| Crystal | Case | Theory | Remark | Result |
|---|---|---|---|---|
| bare TiN(100) | surface Ti atom (bonded to 5 N, and to O of the adsorbate; 0.1 Å below the adsorbate-free surface's top heavy atom; one of 2 alike) beside the adsorbed product of the step Ru(dmbd)(CO)3 → Ru(dmbd)(CO)2* + CO* (dmbd = 2,3-dimethylbutadiene), coverage 0.86 per nm² | RPBE ΔSCF on r2SCAN+rVV10 geometries | its lab check passed, but had no case like this; the product may have lower forms | titanium 2p3/2 core-electron binding energy shift (ΔCEBE) from the same level in the substrate 0.16 eV |
| bare C54-TiSi2(001) | surface Ti atom (bonded to 7 Si, and to N of the adsorbate; 0.2 Å above the adsorbate-free surface's top heavy atom; one of 2 alike) beside reacted Sn(NMe2)4 (split into C2H6NSn (on Si and Ti), 2 × C2H6N (on Ti) and C2H6N (on Si)), coverage 0.64 per nm² | r2SCAN ΔSCF on r2SCAN+rVV10 geometries | its lab check passed, but had no case like this; the thin slab distorts; the surface is metastable, as it has a lower form; other products may be lower | titanium 2p3/2 core-electron binding energy shift (ΔCEBE) from the same level in the substrate 0.82 eV; initial-state term of ΔE$_{B}$(Ti 2p3/2) relative to the substrate line 1.10 eV; ΔBE_final(Ti 2p3/2) vs. substrate peak -0.28 eV |